First-principles data

## CsICl2 [R-3m]
r2SCAN+rVV10 results
bulk modulus: 16 GPa

## Al18W2Mg3 [Fd-3m]
r2SCAN results
bulk modulus: 100 GPa